| formula | case | method | remark | shortest Ru–Ru bond length [Å] | max. Ru-Ru bond distance [Å] | shortest surface–adsorbate Ru–C distance [Å] | d_max(Ru–C_ads) [Å] |
|---|---|---|---|---|---|---|---|
| bare Ru(0001) | surface Ru atom (bonded to 9 Ru, and to 2 C of the adsorbate; 0.2 Å above the adsorbate-free surface's top heavy atom) beside the adsorbed product of the step Ru(dmbd)(CO)3 → Ru(dmbd)(CO)2* + CO* (dmbd = 2,3-dimethylbutadiene), coverage 0.99 per nm² | r2SCAN+rVV10 | the product may have lower forms | 2.68 | 2.82 | 2.04 | 2.14 |